Calculated properties

r2SCAN meta-GGA predicts that Sc2IrPt3Ge4 (space group No. 115) has a volume of 17.3 Å³ per atom.